DFT results

We ran r2SCAN meta-GGA on the (10-1) surface plane of Fe1 Mo4 O15 Sr5 (C2/m, #12) and found that its surface energy γ is 1.37 J/m^2.
When FeB (Cmcm) is calculated with r2SCAN meta-GGA, the enthalpy of formation is -0.27 eV atom⁻¹. When FeB (Pnma) is measured, the formation enthalpy is -70 kJ/mol (approximate value).
When Ag2 Mg1 S4 Si1 (I-42m, #121) is calculated with r2SCAN+rVV10, the volume per atom is 21.4 A^3/atom.
We ran HSE06 hybrid DFT on Cl3 Li1 Sn1 (R3c, #161) and found that its calculated bandgap energy is 4.59 eV.